{"formula": "monoclinic Cu2 Mn1 Te2", "sg": "P2/c, No. 13", "case": "(100) surface", "xc": "RPBE", "RPBE ΔE_ads(*C) [eV]": 3.87}
{"formula": "hexagonal Hf2 N1 Zn1", "sg": "P63/mmc, No. 194", "xc": "RPBE", "RPBE ΔE_ads(*C) [eV]": 1.47, "RPBE ΔE_ads(*O) [eV]": -2.95, "ΔE_C* − ΔE_O* (RPBE) [eV]": 4.42}
{"formula": "cubic Fe3 Ni1 Si1", "sg": "P213, No. 198", "case": "(111) surface", "xc": "RPBE", "RPBE ΔE_ads(*C) [eV]": 1.80, "RPBE ΔE_ads(*O) [eV]": -1.23, "ΔE_C* − ΔE_O* (RPBE) [eV]": 3.03}
{"formula": "CuAu-type InGaAs2", "case": "(112) surface", "xc": "RPBE", "RPBE ΔE_ads(*C) [eV]": 4.33}
{"formula": "cubic Co4 Ga3 Ge1", "sg": "Im-3m, No. 229", "case": "(110) surface, slab: large", "xc": "RPBE", "RPBE ΔE_ads(*C) [eV]": 2.424, "CH3 adsorption energy using the revised PBE functional of Hammer, Hansen and Nørskov [eV]": 1.10, "C adsorption energy minus CH3 adsorption energy (RPBE) [eV]": 1.33}
{"formula": "orthorhombic Ge1 Mg1 Ni1", "sg": "Pnma, No. 62", "case": "(101) surface", "xc": "RPBE", "RPBE ΔE_ads(*C) [eV]": 2.94}
{"formula": "monoclinic Ac4 La1 Pt4", "sg": "C2/m, No. 12", "case": "(001) surface", "xc": "RPBE", "RPBE ΔE_ads(*C) [eV]": 3.743, "CH3 adsorption energy using the revised PBE functional of Hammer, Hansen and Nørskov [eV]": 0.62, "C adsorption energy minus CH3 adsorption energy (RPBE) [eV]": 3.12}
{"formula": "cubic C1 Mn4", "sg": "Pm-3m, No. 221", "case": "(100) surface", "xc": "RPBE", "remark": "relaxed again to a volume 11% smaller than its try's", "RPBE ΔE_ads(*C) [eV]": 0.87}
{"formula": "rhombohedral Cd1 Mg1 Po2", "sg": "R3m, No. 160", "case": "(11-20) surface", "xc": "RPBE", "remark": "relaxed again to a volume 9% larger than its try's", "RPBE ΔE_ads(*C) [eV]": 5.45}
{"formula": "rhombohedral B1 Hf4 N2", "sg": "R-3m, No. 166", "case": "(10-17) surface", "xc": "RPBE", "RPBE ΔE_ads(*C) [eV]": 0.76, "RPBE ΔE_ads(*O) [eV]": -3.26, "ΔE_C* − ΔE_O* (RPBE) [eV]": 4.02}
{"formula": "tetragonal Al1 Cr3", "sg": "P4/mmm, No. 123", "case": "(001) surface", "xc": "RPBE", "RPBE ΔE_ads(*C) [eV]": 0.59, "RPBE ΔE_ads(*O) [eV]": -1.40, "ΔE_C* − ΔE_O* (RPBE) [eV]": 1.99}